Simulation summary

At the MACE-MPA-0 (machine-learned potential) level, ScNiPt$_{4}$ (Cmmm) shows a formation energy from the elements of -0.52 eV per atom.
According to HSE06, LaY2Lu3N6 (C2/m) (remark: doubtful: it includes the strain energy of another functional's geometry) has a formation energy from the elements of -1.78 eV per atom.
According to MACE-MPA-0 (machine-learned potential), Au$_{2}$Rh$_{2}$Ge$_{2}$Se$_{5}$S$_{3}$ (Cm) has a formation energy from the elements of -0.27 eV per atom.
At the r2SCAN level, Cd$_{4}$STe$_{3}$ (P-43m) shows a formation energy from the elements of -0.59 eV per atom.
According to r²SCAN+rVV10, PbGeSe$_{3}$ (P2/m) (remark: doubtful: it includes the strain energy of another functional's geometry) has a formation energy from the elements of -0.23 eV per atom.
According to LDA, Sr$_{2}$Ca$_{3}$Bi$_{2}$O$_{2}$ (P-4m2) (remark: doubtful: it includes the strain energy of another functional's geometry) has a formation energy from the elements of -1.93 eV per atom.
According to LDA, NaRuPb$_{2}$O$_{6}$ (P2$_{1}$/c) (remark: doubtful: it includes the strain energy of another functional's geometry) has a formation energy from the elements of -1.48 eV per atom.
According to r2SCAN, Co$_{2}$Pt$_{2}$Ni$_{3}$ (C2/m) has a formation energy from the elements of -0.10 eV per atom.